elementary step O$_3$* → O$_2$* + O* on Cl-covered Rh(111) with 4.0 preadsorbed Cl atoms per nm², periodic surface cell of 1.01 square nanometres
functional: harmonic transition-state theory on r2SCAN+rVV10//rev-vdW-DF2
remark: the same calculation in rev-vdW-DF2 missed its lab check on clean surfaces' barriers; an adsorbed state may be short-lived; it may split as it lands; a stray imaginary mode, so a lower structure may lie near; no saddle was found on the path; the slab's lower magnetic state isn't used
200 °C forward rate constant, log10(k/s⁻¹): 12.6
300 °C forward rate constant, log10(k/s⁻¹): 12.9
400 °C forward rate constant, log10(k/s⁻¹): 13.0

gas-phase DEA pathway of Mo(CO)6 with Mo(CO)5⁻ as the ionic fragment and CO as the neutral fragment
functional: ωB97M-V//ωB97X-D3(BJ)
remark: not checked against measurements
thermodynamic threshold energy at 0 K: -0.20 eV

CuAu-ordered Ga$_{0.5}$Al$_{0.5}$As (#115), Y replacing Ga (Y$_{\mathrm{Ga}}$), ordered alloy
functional: HSE06
Y–As nearest-neighbour bond length for charge 0: 2.72 angstrom
off-centre displacement of the Y atom at charge 0: 0.05 angstrom

TiSi (#62)
functional: PBEsol on rescaled r2SCAN geometries
remark: not checked against measurements
bulk ballistic conductance per unit area along [010] at 300 K: 0.263 ×10¹⁵ S/m²